monoclinic hafnium(IV) oxide, Sr-Nb pair (Sr_Hf–Nb_Hf), charge -2, spin 1/2, about C1 symmetry, nucleus: Hf with 7 O at 2.05 to 2.24 Å, 3.39 Å from the atom with the most spin
functional: r2SCAN on HSE06 geometries
remark: hardly checked against measurements for such a metal; the isotropic part lacks core polarization
isotropic ¹⁷⁷Hf hyperfine coupling a: 15.7 MHz
axial ¹⁷⁷Hf hyperfine coupling b (A∥ = a + 2b): 0.24 MHz